Task: estimate the PBEsol result for ordered Sc0.5In0.5N (Pmc21, #26).
Answer: direction-averaged hole mass mh (harmonic mean) 1.590 m₀, Voigt–Reuss–Hill shear modulus 43.76 GPa, Hill-averaged Young's modulus 118.8 GPa, Poisson's ratio from the Hill-averaged bulk and shear moduli 0.358 and longitudinal acoustic velocity (polycrystalline average) 6.113 km/s

Q: What does r²SCAN+SOC give for neutral Va_Zr in Zr2NiAl8 (P4/mmm, #123) (33-atom supercell)?
A: The D(E) averaged from about 0.4 eV below to about 0.4 eV above EF is 0.321 states/eV per atom.

Task: estimate the HSE06 result for neutral Va_Pd (next to 3 In and 9 Pd) in Pd5In (R32, #155) (24-atom cell, Pd-rich growth conditions) (remark: doubtful: it includes the strain energy of another functional's geometry).
Answer: formation enthalpy 1.08 eV

Task: estimate the rev-vdW-DF2 result for a (1 0 0) slab of SrAg2GaSi (I4mm, #107) (4.4 Å thick).
Answer: work function φ 3.78 eV